formula  symmetry  case  theory  result
Cu2WO4  I4_1/a, no. 88  -  DFT (r2SCAN)  crystal density 4.29 g/cm3; signed distance to the hull of all other phases (positive above) 179 meV/atom; energy of cohesion 5.24 eV/atom
Ga3N2O2F11(110) surface  C2/m, no. 12  -  r2SCAN+rVV10  surface energy σ 0.35 J/m²
CsBaBiUO7  Imma, no. 74  temperature: 900, bands: hse06, carriers: electrons, doping: 19  perturbation theory (r2SCAN)  high-frequency dielectric constant used as input to AMSET 4.7
Cu5ZnTi4Ta4O24  P222, no. 16  -  r2SCAN+U  maximum local magnetic moment 0.70 μB; magnetization 0.03 T; energetic preference for ferromagnetism over the lowest-lying alternative ordering -3 meV per magnetic atom
ordered Cu2SiSe0.5S2.5  P1, no. 1  -  DFT (r2SCAN)  G 38 GPa; Young's modulus (Y) 98 GPa
BiCoTeO6  P-31c, no. 163  -  r2SCAN+U  crystal density 7.31 g/cm3; signed distance to the hull of all other phases (positive above) -43 meV/atom
C54 TiSi2  -  -  DFT (r2SCAN)  r2SCAN resistivity of a square wire of width 8 nm at room temperature 22.4 uOhm cm
Ca5Ge2N6  C2/m, no. 12  -  DFT (r2SCAN)  G 50 GPa; Young's modulus (Y) 126 GPa
Cs7Cu7O12(O2)2  P-1, no. 2  -  Boltzmann equation in r2SCAN+U  average phonon linewidth-to-frequency ratio at room temperature from the Boltzmann transport equation with r2SCAN+U 9.56 %
In2PTe  P-3m1, no. 164  -  r2SCAN+rVV10  bulk modulus B 33 GPa
BeGeF6  R-3  (11-26) surface  DFT (r2SCAN)  surface energy σ 0.34 J/m²
Li2BaNd2Sc2Te6  R-3m, no. 166  -  DFT (r2SCAN)  E_f -1.48 eV/atom